Simulation summary

| compound | theory | remark | log10 of the desorption rate constant in s⁻¹ (200 °C) | log10 of the desorption rate constant in s⁻¹ (300 °C) | log10 of the desorption rate constant in s⁻¹ (400 °C) |
|---|---|---|---|---|---|
| SiH3OC(CH3)(CHC(CH3)(O)) adsorbed on Si-terminated NiSi2(111) | detailed balance with unit sticking on r2SCAN+rVV10//rev-vdW-DF2 | the same calculation in rev-vdW-DF2 missed its lab check on binding energies; a lower, chelated state may have been missed | -1.4 | 2.1 | 4.6 |